## AgCuGa2Te3Se (P1), P1 order with 67% unlike pairs
r2SCAN results
volume: 27.5 Å³/atom

## Ti$_{2}$Zr$_{2}$S$_{7}$Se (P3m1), in the Hf$_{2}$Zr$_{2}$S$_{7}$Se lattice
rev-vdW-DF2 results
median energy of the optical transitions: 2.212 eV

## SrGe$_{2}$I$_{6}$ (C2/m), -1% equibiaxial strain in (001)
evGW0@r²SCAN results
computed band gap: 3.47 eV

## MgIn$_{2}$ZrN$_{4}$ (Pmm2)
LAK results
remark: doubtful: it includes the strain energy of another functional's geometry
formation energy: -0.74 eV/atom

## Co$_{3}$PtNi$_{2}$ (P2/m)
r2SCAN results
computed band gap: 0.00 eV

## Pb$_{3}$SnTe$_{4}$ (C2/m), +0.5% equibiaxial strain in (001)
PBEsol results
remark: doubtful
hole mass (harmonic mean over directions): 0.081 m_e

## In$_{2}$GaPAs$_{2}$ (Pm)
PET-OMAD-S (machine-learned potential) results
bulk modulus: 60 GPa

## CoS (P63/mmc)
PBEsol results
reflectance at 589 nm: 56.85 %
refractive index at 589 nm: 2.927
extinction coefficient at 589 nm: 3.423
refractive index at 193 nm: 1.772
extinction coefficient at 193 nm: 1.258

## EuCu$_{2}$Al (R-3m)
HSE12s results
density of states within about 0.2 eV of the Fermi level: 0.374 states/eV per atom
spin polarisation near the Fermi level: -9.22 %
largest spin moment on one atom: 7.014 μB

## stannite copper cadmium germanium selenide (I-42m), under uniaxial strain of +2.4% in the [110] direction
SOGGA results
energy relative to the unstrained cell: 2.646 meV/atom
uniaxial stress, positive in tension: 1.628 GPa

## In$_{2}$SnGeO$_{7}$ (Cm)
r2SCAN results
hole mass (harmonic mean over directions): 2.015 m_e

## Ba$_{9}$Te$_{2}$SeC$_{9}$ (P-62m)
rSCAN results
electron effective mass: 1.24 m_e

## Ta$_{2}$Au$_{3}$ (I4/mmm)
r2SCAN results
density of states within about 0.2 eV of the Fermi level: 0.547 states/eV per atom

## La$_{3}$Ni$_{2}$Sn$_{7}$ (Cmmm), under uniaxial strain of -1.6% in the [010] direction
r2SCAN results
longest distance from La to its first shell of neighbours: 3.639 Å
mean transverse strain: 0.401 %

## FePd$_{2}$Ni (P2/m), pressure: 12 GPa
vdW-DF-C09 results
volume: 12.4 Å³/atom

## RbAgC$_{2}$ (P4$_{2}$/mmc)
HSE06 results
formation energy: 0.35 eV/atom

## Ru$_{2}$NiAl$_{3}$ (P4/mmm)
HSE12 results
density of states within about 0.2 eV of the Fermi level: 0.208 states/eV per atom

## Ba$_{3}$Au$_{2}$P$_{4}$ (C2/m)
r2SCAN results
volume: 25.1 Å³/atom

## C$_{2}$H$_{7}$N$_{3}$O$_{2}$ (P-1), under biaxial strain of +2.4% in the (010) plane, other dimensions fixed
HSE06+D3 results
computed band gap: 5.28 eV

## URh2Si2 (I4/mmm), +3.6% biaxial strain in the (110) plane, other dimensions held
PBEsol results
density of states within about 0.4 eV of the Fermi level: 1.586 states/eV per atom
largest spin moment on one atom: 1.900 μB
energy relative to the unstrained cell: 54.57 meV/atom
mean in-plane stress, positive in tension: 13.69 GPa
experiment: unstrained URh2Si2 (ThCr2Si2 type, I4/mmm): ordered moment = 2 μB (for U)

## FePd2Au (R-3m)
PBEsol results
magnetic moment: 0.90 μB/atom

## Ti$_{3}$C$_{2}$As (P6$_{3}$/mmc), -1% equibiaxial strain in (10-10)
r2SCAN results
lattice constant c: 16.75 Å
density: 5.562 g/cm³
mean distance to the nearest neighbour: 2.206 Å
shortest distance from Ti to its first shell of neighbours: 2.107 Å
longest distance from Ti to its first shell of neighbours: 2.235 Å
strain normal to the (10-10) plane: 1.062 %

## YNi4Cd (F-43m), -1% biaxial strain in the (001) plane
PBEsol+DMFT results
computed band gap: 0.00 eV

## MgTi2N (C2/m)
WC results
density of states within about 0.2 eV of the Fermi level: 0.770 states/eV per atom
mean Fermi velocity: 2.337 10⁵ m/s